First-principles data

Crystal & Space group & Case & Functional & Remark & log10 of the vacancy concentration per host atom required to trap 50% of the S at 100 °C & log10 of the vacancy concentration per host atom required to trap 50% of the S at 400 °C & log10 of the vacancy concentration per host atom required to trap 50% of the S at 800 °C \\
\hline
IrSi & No. 62 & bound S–vacancy pair, with the vacancy on the Ir site, & PBEsol on rescaled r2SCAN geometries & not checked against measurements & -34.0 & -19.2 & -12.3 \\
Ni$_{3}$Si & No. 221 & bound S–vacancy pair, with the vacancy on the Si site, & PBEsol on rescaled r2SCAN geometries & not checked against measurements; the small cell strains the interstitial, raising its energy & -77.4 & -43.3 & -27.5 \\